First-principles data

Bi2 Pd6 Sn1 [Pnma] (wavelength: 633, thickness: 10) was studied in r2SCAN+rVV10, from the optical spectrum, where its Drude plasma frequency equals 3.44 eV.
Within r2SCAN, from the optical spectrum, C5 Ta5 Zr1 [C2/m] is found to have a Drude plasma frequency of 3.92 eV.